DFT results

We ran r²SCAN on scheelite-type scandium vanadate [I4_1/a] (ε_biax = +1.5% in the (001) plane, all other strains zero) and found that its low-frequency dielectric constant is 25.1.